Computed values

| crystal | method | remark | ε(0) |
|---|---|---|---|
| amorphous Si71H29 at 2.056 g/cm³ | DFT-r2SCAN | a learned potential made the glass | 11.501 |
| amorphous La41Ti40Ta19 oxide | DFT-r2SCAN | a learned potential made the glass | 22.482 |